Calculations on the initial uptake of (2,4-dimethylpentadienyl)(ethylcyclopentadienyl)ruthenium after the inhibitor 3-hexyne (100 Pa; a full layer wherever it stays) on clean TiN(100) vs. amorphous Si₃N₄ (4.3 NH₂/nm², 4.3 NH/nm²) (p_precursor = 10 Pa) with transition-state theory on r²SCAN+rVV10 (no better than guessing on published processes) (remark: this method missed its lab check on sticking probabilities; first steps on ideal surfaces, not a film's selectivity; one patch of a glass that a learned potential made; the limits are for a further step that takes 1 s or no time; the slab has a lower form; this approach missed its lab check on selectivity; uptake on Si3N4 may be too low; uptake on TiN(100) is rough) yield a lower limit of the base-10 logarithm of the rate of uptake on TiN(100) relative to that on Si₃N₄ at 150 °C of -45.8 and an upper bound on log10(r_TiN(100)/r_Si₃N₄) at 150 °C of -38.1.